| formula | symmetry | theory | result |
|---|---|---|---|
| Al4Hf3Ti2 | #12 | r2SCAN | plasma frequency 2.18 eV; rms Fermi velocity ⟨v_F²⟩^(1/2) 2.34 ×10⁵ m/s; ρ_0 × λ 25.9 ×10⁻¹⁶ Ω m²; smallest principal plasma frequency 1.73 eV; max. plasma freq. 2.50 eV; ρ × λ (best axis) 20.1 ×10⁻¹⁶ Ω m² |
| O16RaTa6 | #38 | r2SCAN | V_zz at the Ra nucleus -35.6 ×10²¹ V/m²; η_Q(Ra) 0.60 |
| TaZn8Zr3 | #160 | r2SCAN | ρλ figure of merit along the worst transport axis 42.9 ×10⁻¹⁶ Ω m² |
| PdSrZn4 | #51 | r2SCAN | number of electrons in occupied 4d states per Pd atom 9.6; band center ε_4d − E_F of occupied Pd states -3.50 eV; number of electrons in occupied 3d states per Zn atom 10; band center ε_3d − E_F of occupied Zn states -7.42 eV |
| IrPd2Ga2 | Cmmm | r2SCAN | CIELAB lightness L* 75; CIELAB a* 1; b* value 7; colour coordinate C* (CIELAB) 7 |
| Ba2Ga4Pd3Pt | #115 | r2SCAN | G-modulus 12.3 GPa; modulus of elasticity 35.0 GPa; Poisson's ratio (μ) 0.42; crystal density 8.35 g/cm3; bulk modulus B 75.4 GPa; universal anisotropy index A^U 25 |
| BiCs2O8PW | #73 | r2SCAN | energy separation ΔE to the next valence band 0.00 eV |
| Ti2NbZnN | P4/mmm | r2SCAN | calculated band-gap energy 0.00 eV |